Computed values

When TeSe [P2] is calculated with HSE06+D3(BJ) (remark: doubtful: it includes the strain energy of another functional's geometry), the ΔH_mix from the P3121 end members Te and Se is 12.48 meV/atom.

When TeSe5 [P1] is calculated with DFT (PBE) (remark: doubtful: the cell and its end members may not have kept one structure), the ΔH_mix from the P3121 end members Te and Se is -0.211 meV/atom.